Within PET-OMat-S (machine-learned potential), Ga2GeTe (space group I-42d, no. 122) is found to have a ΔH_f of -0.19 eV/atom. Within DFT (r2SCAN), arsenopyrite-type FeAsTe is found to have a ΔH_f of -0.12 eV/atom. LuScS2F2 (space group Imma) was studied in DFT (PBEsol), where its ΔH_f equals -2.87 eV/atom. Within rev-vdW-DF2, CuAu2AgIn (space group P3m1, no. 156) (remark: doubtful: it includes the strain energy of another functional's geometry) is found to have a ΔH_f of 0.01 eV/atom. Be4CdTe5 (space group I-4m2, no. 119) was studied in PET-OMAD-S (machine-learned potential), where its ΔH_f equals -0.33 eV/atom. Ga7P4Sb3 (space group R3m) was studied in DFT (r2SCAN), where its ΔH_f equals -0.31 eV/atom. CaPbF6 (space group R-3, no. 148) was studied in DFT-LDA (remark: doubtful: it includes the strain energy of another functional's geometry), where its ΔH_f equals -2.88 eV/atom. Within r²SCAN+rVV10, MnNbPt2 (space group P4/mmm, no. 123) is found to have a ΔH_f of -0.64 eV/atom.